First-principles data

r²SCAN+rVV10 predicts that zircon-type LuVO4 (space group I41/amd) has a shear modulus μ of 59 GPa and an elastic modulus of 157 GPa. DFT (r2SCAN) gives the (110) cubic Ti3VIr2O surface (space group Fd-3m) a surface energy of 2.44 J m⁻². r²SCAN+rVV10 predicts that cubic Mg4N2Te (space group Fd-3m) has a shear modulus μ of 39 GPa and an elastic modulus of 102 GPa. DFT-PBEsol predicts that the (11-21) trigonal MgSi4C4O surface (space group P3m1) (remark: may be polar) has a surface energy of 2.94 J m⁻². r²SCAN+rVV10 predicts that tetragonal Li2TlZn4GaS8 (space group P-42m) has a formation energy of -0.96 eV atom⁻¹. derived from HSE06, and from the study of doping limits (r²SCAN, against HSE06's band edges) gives cubic potassium silicide (KSi) (space group P-43n) an energy span from the hole-doping limit to the electron-doping limit of 1.79 eV. DFT (r2SCAN) predicts that the (100) surface of Sc3V7C8 (space group I4/m) has a surface energy of 2.28 J m⁻². DFT (r2SCAN) gives Y3Ni (space group Cmcm) a net magnetization of 0.29 Bohr magnetons per atom.